Crystal, Space group, Method, Magnetic moment [Bohr magnetons per atom]
NaLi2Np3S6, C2/m, r2SCAN, 1.00
orthorhombic V2WPt5, "Pbam, orthorhombic", r2SCAN, 0.00
monoclinic CuV2Se4, "Pm, monoclinic", r2SCAN, 0.44
orthorhombic RhUS3, "Pnma, orthorhombic", r2SCAN, 0.00